- Al2B3P4As in R3m, #160, -1% (0001) biaxial strain: SevenNet-l3i5 (machine-learned potential) volume per atom 14.8 Å³/atom
- Cd2Mn in P4/mmm, #123: GGA-PBEsol (remark: not the ground state) volume per atom 21.1 Å³/atom